Compound; Space group; Case; Theory; Remark; Result
Ti2AlC; P63/mmc; palladium interstitial (Pd_i); r²SCAN; -; "q_Bader(Pd) -2.95 e; Pd site moment, m(Pd) 0 μB; V_rel 13.1 Å³; nearest Pd–Al separation 2.29 Å; nearest Pd–Ti separation 2.87 Å"
bare Pd(111); -; "surface Pd atom (bonded to 9 Pd, and to In of the adsorbate; level with the adsorbate-free surface's top heavy atom; one of 3 alike) beside reacted InMe3 (split into CH3In (on Pd) and 2 × CH3 (on Pd)), coverage 0.95 per nm²"; r2SCAN on r2SCAN+rVV10 geometries; other products may be lower; "ground-state partial charge on Pd from Bader analysis -0.16 e; net Bader charge of the core-ionized palladium atom, core-hole charge included 0.06 e; max–min spread in initial-state Pd 3d5/2 chemical shifts among like atoms 0.10 eV"